| Formula | Symmetry | Case | Theory | Remark | Result |
|---|---|---|---|---|---|
| Al$_4$Te$_2$SeS | P3m1 | lattice parameters set to Ga$_4$Te$_2$SeS values | LDA | - | theoretical direct band gap 0.792 eV |
| Si$_8$Ge$_3$C$_3$Sn$_2$ | P3m1 | ε_[0001] = -1%, uniaxial | PBE | - | a-axis length 3.731 Å; length of lattice vector c 24.88 Å; ρ 3.964 g/cm3; mean nearest-neighbor separation 2.198 Å; smallest first-neighbour distance of carbon 1.884 Å; largest C–ligand distance in the first coordination shell 2.215 Å |
| HfTi$_2$VO$_8$ | Imm2 | - | r2SCAN+rVV10 | - | net spin moment 0.1 μ_B/atom |
| GaAl$_2$As$_3$ | P3m1 | under biaxial strain of +2.4% in the (0001) plane, other dimensions fixed | PBE | - | energy relative to the unstrained structure 13.12 meV atom⁻¹; half-trace of the in-plane stress tensor (compression negative) 3.521 GPa |
| Sn$_4$Ge$_3$Si$_3$ | Imm2 | ε_[001] = -0.75%, uniaxial | PBE | - | energy relative to the unstrained structure 0.323 meV atom⁻¹; uniaxial tensile stress (negative in compression) -0.488 GPa |
| CrFeRh2 | I4/mmm | - | PBEsol | doubtful | net spin moment 0.2 μ_B/atom |
| Hf$_3$ZrO$_8$ | P-42m | ε_[001] = -2%, uniaxial | PBEsol | - | energy relative to the unstrained structure 4.409 meV atom⁻¹; uniaxial tensile stress (negative in compression) -6.643 GPa |
| WGeSi | I4mm | under biaxial strain of -3% in the (001) plane, other dimensions fixed | PBE | - | theoretical band gap 0.0 eV |
| W$_2$GeSi$_3$ | Aem2 | - | PET-OMAD-S (machine-learned potential) | - | formation energy from the elements -0.3 eV/atom |
| SbGaN2 | P3m1 | - | PBEsol | - | ρ 5.769 g/cm3; mean nearest-neighbor separation 2.019 Å; a-axis length 3.232 Å; length of lattice vector c 6.986 Å; mean distance between the antimony site and the 4 closest atoms 2.424 Å |
| MgZrInC | P-6m2 | - | PBEsol | - | formation energy from the elements -0.3 eV/atom |
| WC-type niobium mononitride | - | -1.5% (0001) biaxial strain | LAK | - | mean density of states in a window of roughly ±0.2 eV centred on E$_F$ 0.066 states/eV per atom |